First-principles data

- non-crystalline In-Zn oxide of metal composition In:Zn = 5:1, O atom (bonded to 3 In and 1 Zn; 2.78 Å from the defect) (the lower in shift of 2 such) at an O vacancy (charge 0; the missing O was bonded to 3 In; nearest metals In at 1.5 Å, In at 1.9 Å, In at 2.7 Å, In at 2.8 Å and Zn at 2.9 Å): DFT-r2SCAN (remark: not checked against measurements; a learned potential made the glass; with the core hole its sign may differ) initial-state O 1s core-level binding energy shift relative to the O average in the defect-free film 0.08 eV, O 1s BE shift (initial state only, same atom, defective minus pristine) 0.30 eV
- amorphous InGaZnO4 (cooled at 270 K/ps), O atom (bonded to 2 In and 2 Zn; 3.89 Å from the defect) at two interstitial H from a split H2 (charge 0; as one H on metal and a hydroxyl; the metals nearest to either H are Zn at 1.7 Å, In at 2.1 Å, Zn at 2.5 Å, Zn at 2.5 Å and In at 2.7 Å): DFT-r2SCAN (remark: not checked against measurements; a learned potential made the glass; with the core hole its sign may differ) initial-state O 1s core-level binding energy shift relative to the O average in the defect-free film -0.29 eV, O 1s BE shift (initial state only, same atom, defective minus pristine) 0.20 eV
- non-crystalline In-Zn oxide of metal composition In:Zn = 1:5, O atom (bonded to 1 In and 4 Zn; 3.97 Å from the defect) at interstitial H (charge +1; as a hydroxyl; nearest metals Zn at 2.2 Å, Zn at 2.4 Å, Zn at 2.5 Å, Zn at 2.6 Å and Zn at 3.0 Å): DFT-r2SCAN (remark: not checked against measurements; a learned potential made the glass; includes a lasting rearrangement of the glass; without the cell's charged background, about 0.2 eV higher per unit of positive charge; with the core hole its sign may differ) initial-state O 1s core-level binding energy shift relative to the O average in the defect-free film -0.64 eV, O 1s BE shift (initial state only, same atom, defective minus pristine) 0.04 eV
- amorphous indium gallium zinc oxide with an atomic ratio of In:Ga:Zn = 3:2:1, O atom (of a hydroxyl; neighbours Ga at 2.02 Å (which has 5 O), In at 2.17 Å (6 O), In at 2.21 Å (6 O); H at 0.994 Å; 0.99 Å from the defect) at interstitial H (charge +1; as a hydroxyl; nearest metals Ga at 2.4 Å, Ga at 2.6 Å, Ga at 2.6 Å, In at 2.6 Å and In at 2.9 Å): DFT-r2SCAN (remark: not checked against measurements; a learned potential made the glass; without the cell's charged background, about 0.2 eV higher per unit of positive charge; with the core hole its sign may differ) initial-state O 1s core-level binding energy shift relative to the O average in the defect-free film 1.32 eV, O 1s BE shift (initial state only, same atom, defective minus pristine) 1.41 eV
- non-crystalline In-Zn oxide of metal composition In:Zn = 1:1, O atom (bonded to 3 In and 1 Zn; 3.62 Å from the defect) at interstitial H (charge +1; as a hydroxyl; nearest metals In at 2.6 Å, In at 2.7 Å, In at 2.7 Å, In at 2.8 Å and In at 2.9 Å): DFT-r2SCAN (remark: not checked against measurements; a learned potential made the glass; without the cell's charged background, about 0.2 eV higher per unit of positive charge; with the core hole its sign may differ) initial-state O 1s core-level binding energy shift relative to the O average in the defect-free film 0.16 eV, O 1s BE shift (initial state only, same atom, defective minus pristine) 0.09 eV
- non-crystalline In-Ga oxide of metal composition In:Ga = 1:5, O atom (bonded to 3 Ga; 2.69 Å from the defect) at an O vacancy holding two H (charge 0; as two H on metals; the missing O was bonded to 1 In and 2 Ga; nearest metals Ga at 2.0 Å, In at 2.0 Å, Ga at 2.4 Å, Ga at 3.0 Å and Ga at 3.2 Å): DFT-r2SCAN (remark: not checked against measurements; a learned potential made the glass; with the core hole its sign may differ) initial-state O 1s core-level binding energy shift relative to the O average in the defect-free film 0.65 eV, O 1s BE shift (initial state only, same atom, defective minus pristine) 0.40 eV
- amorphous In-Ga-Zn oxide (In:Ga:Zn = 1:2:1), O atom (bonded to 2 Ga and 1 Zn; 2.64 Å from the defect) at interstitial H (charge -1; as H on metal; nearest metals Ga at 1.6 Å, In at 2.1 Å, Zn at 2.9 Å, Zn at 3.4 Å and Zn at 3.4 Å): DFT-r2SCAN (remark: not checked against measurements; a learned potential made the glass; usually not the lowest form at this charge; includes a lasting rearrangement of the glass; without the cell's charged background, about 0.2 eV higher per unit of positive charge; with the core hole its sign may differ) initial-state O 1s core-level binding energy shift relative to the O average in the defect-free film -0.15 eV, O 1s BE shift (initial state only, same atom, defective minus pristine) -0.11 eV
- amorphous In-Ga-Zn oxide (In:Ga:Zn = 2:3:1), O atom (bonded to 1 In and 3 Ga; 3.08 Å from the defect) at interstitial H (charge +1; as a hydroxyl; nearest metals Zn at 2.5 Å, In at 2.7 Å, Zn at 2.7 Å, In at 2.8 Å and Ga at 3.1 Å): DFT-r2SCAN (remark: not checked against measurements; a learned potential made the glass; includes a lasting rearrangement of the glass; without the cell's charged background, about 0.2 eV higher per unit of positive charge; with the core hole its sign may differ) initial-state O 1s core-level binding energy shift relative to the O average in the defect-free film 0.93 eV, O 1s BE shift (initial state only, same atom, defective minus pristine) 0.13 eV
- non-crystalline In-Ga oxide of metal composition In:Ga = 1:1, O atom (bonded to 3 In and 1 Ga; 3.74 Å from the defect) at an O vacancy (charge +2; the missing O was bonded to 3 In; nearest metals In at 2.7 Å, In at 2.7 Å, Ga at 2.8 Å, In at 2.9 Å and In at 3.2 Å): DFT-r2SCAN (remark: not checked against measurements; a learned potential made the glass; without the cell's charged background, about 0.2 eV higher per unit of positive charge; with the core hole its sign may differ) initial-state O 1s core-level binding energy shift relative to the O average in the defect-free film 0.56 eV, O 1s BE shift (initial state only, same atom, defective minus pristine) 0.00 eV
- non-crystalline Ga-Zn oxide of metal composition Ga:Zn = 1:1, O atom (bonded to 1 Ga and 2 Zn; 3.28 Å from the defect) at interstitial H (charge -1; as a hydroxyl; nearest metals Zn at 2.5 Å, Ga at 2.5 Å, Zn at 2.5 Å, Ga at 2.6 Å and Ga at 3.0 Å): DFT-r2SCAN (remark: not checked against measurements; a learned potential made the glass; metals trap two of the electrons; includes a lasting rearrangement of the glass; without the cell's charged background, about 0.2 eV higher per unit of positive charge; with the core hole its sign may differ) initial-state O 1s core-level binding energy shift relative to the O average in the defect-free film -0.29 eV, O 1s BE shift (initial state only, same atom, defective minus pristine) 0.18 eV
- non-crystalline Ga-Zn oxide of metal composition Ga:Zn = 1:2, O atom (bonded to 1 Ga and 3 Zn; 3.93 Å from the defect) at interstitial H (charge -1; as a hydroxyl; nearest metals Zn at 2.4 Å, Zn at 2.5 Å, Ga at 2.6 Å, Zn at 2.7 Å and Ga at 3.2 Å): DFT-r2SCAN (remark: not checked against measurements; a learned potential made the glass; the structure isn't a minimum in HSE06; metals trap two of the electrons, and in HSE06 such forms are almost never as stable as charge +1; includes a lasting rearrangement of the glass; without the cell's charged background, about 0.2 eV higher per unit of positive charge; with the core hole its sign may differ) initial-state O 1s core-level binding energy shift relative to the O average in the defect-free film 0.12 eV, O 1s BE shift (initial state only, same atom, defective minus pristine) 0.08 eV
- amorphous In-Ga oxide (In:Ga = 2:1), O atom (of a hydroxyl; neighbours In at 2.09 Å (which has 6 O), In at 2.32 Å (6 O), In at 2.39 Å (7 O); H at 0.986 Å; 0.99 Å from the defect) at interstitial H (charge -1; as a hydroxyl; nearest metals In at 2.1 Å, In at 2.4 Å, In at 2.4 Å, In at 2.7 Å and In at 2.8 Å): DFT-r2SCAN (remark: not checked against measurements; a learned potential made the glass; the structure isn't a minimum in HSE06; it may ionize in a larger cell; metals trap two of the electrons, and in HSE06 such forms are almost never as stable as charge +1; without the cell's charged background, about 0.2 eV higher per unit of positive charge; with the core hole its sign may differ) initial-state O 1s core-level binding energy shift relative to the O average in the defect-free film 0.64 eV, O 1s BE shift (initial state only, same atom, defective minus pristine) 1.00 eV
- amorphous In-Zn oxide (In:Zn = 1:3), O atom (bonded to 1 In and 3 Zn; to 1 In and 2 Zn without the defect; 2.74 Å from the defect) at an O vacancy (charge 0; the missing O was bonded to 4 Zn; nearest metals Zn at 1.6 Å, Zn at 1.8 Å, Zn at 1.9 Å, Zn at 2.1 Å and Zn at 3.5 Å): DFT-r2SCAN (remark: not checked against measurements; a learned potential made the glass; with the core hole its sign may differ) initial-state O 1s core-level binding energy shift relative to the O average in the defect-free film -0.11 eV, O 1s BE shift (initial state only, same atom, defective minus pristine) 0.14 eV
- amorphous indium gallium zinc oxide with an atomic ratio of In:Ga:Zn = 1:4:1, O atom (bonded to 3 Ga; 2.76 Å from the defect) at an O vacancy holding one H (charge -1; as H on metal; the missing O was bonded to 1 In, 1 Ga and 1 Zn; nearest metals Ga at 1.7 Å, In at 2.0 Å, Zn at 2.2 Å, Ga at 3.2 Å and Ga at 3.7 Å): DFT-r2SCAN (remark: not checked against measurements; a learned potential made the glass; metals trap two of the electrons, and in HSE06 such forms are almost never as stable as charge +1; without the cell's charged background, about 0.2 eV higher per unit of positive charge; with the core hole its sign may differ) initial-state O 1s core-level binding energy shift relative to the O average in the defect-free film 0.18 eV, O 1s BE shift (initial state only, same atom, defective minus pristine) 0.18 eV
- amorphous Ga-Zn oxide (Ga:Zn = 1:5), O atom (bonded to 1 Ga and 2 Zn; 2.57 Å from the defect) at interstitial H (charge -1; as H on metal; nearest metals Zn at 1.6 Å, Zn at 1.6 Å, Zn at 2.8 Å, Zn at 2.9 Å and Zn at 3.2 Å): DFT-r2SCAN (remark: not checked against measurements; a learned potential made the glass; usually not the lowest form at this charge; includes a lasting rearrangement of the glass; without the cell's charged background, about 0.2 eV higher per unit of positive charge; with the core hole its sign may differ) initial-state O 1s core-level binding energy shift relative to the O average in the defect-free film -0.31 eV, O 1s BE shift (initial state only, same atom, defective minus pristine) 0.06 eV
- non-crystalline In-Zn oxide of metal composition In:Zn = 1:2, O atom (bonded to 4 Zn; 3.81 Å from the defect) at interstitial H (charge -1; as a hydroxyl; nearest metals In at 2.4 Å, Zn at 2.5 Å, Zn at 2.5 Å, In at 2.6 Å and Zn at 3.4 Å): DFT-r2SCAN (remark: not checked against measurements; a learned potential made the glass; it may ionize in a larger cell; metals trap two of the electrons, and in HSE06 such forms are almost never as stable as charge +1; without the cell's charged background, about 0.2 eV higher per unit of positive charge; with the core hole its sign may differ) initial-state O 1s core-level binding energy shift relative to the O average in the defect-free film 0.26 eV, O 1s BE shift (initial state only, same atom, defective minus pristine) 0.03 eV